Simulation summary

HSE06 ΔSCF on r2SCAN+rVV10 geometries run on H-terminated Si(100)-(2×1) (one H per dimer atom), F atom (in F2Si; bonded to Si; one of 2 alike) of reacted SiF2 (inserted into a surface Si-Si bond), coverage 0.85 per nm² (remark: its lab check passed, but had no case like this; other products may be lower) finished: F 1s XPS binding energy referred to the vacuum level of the surface before adsorption and calibrated to a single measured peak = 690.67 eV
HSE06 ΔSCF on r2SCAN+rVV10 geometries run on bare α-Al2O3(0001), F atom (bonded to C, and to Al of the surface) of intact adsorbed hexafluorobutadiene, coverage 0.73 per nm² (remark: its lab check passed, but had no case like this) finished: F 1s XPS binding energy referred to the vacuum level of the surface before adsorption and calibrated to a single measured peak = 693.37 eV
PBEsol ΔSCF on r2SCAN+rVV10 geometries run on OH-terminated amorphous HfO2 (6.7 OH nm⁻²), F atom (bonded to Cl, and to Hf of the surface) of intact adsorbed ClF3, coverage 0.84 per nm² (remark: its lab check passed, but had no case like this; one small patch, and a learned potential made the glass; at best metastable, as a reacted form is lower; less sure, as electrons probably drifted into a level that the hole pulls down) finished: F 1s XPS binding energy referred to the vacuum level of the surface before adsorption and calibrated to a single measured peak = 689.08 eV
HSE06 ΔSCF on r2SCAN+rVV10 geometries run on α-SiO2(0001) (quartz) with 9.7 geminal Si–OH groups per nm², F atom (in CF2; bonded to C; one of 2 alike) of reacted CF2 (turned into CHF2O (with OH from the slab, on Si)), coverage 0.70 per nm² (remark: its lab check passed, but had no case like this; other products may be lower) finished: F 1s XPS binding energy referred to the vacuum level of the surface before adsorption and calibrated to a single measured peak = 692.39 eV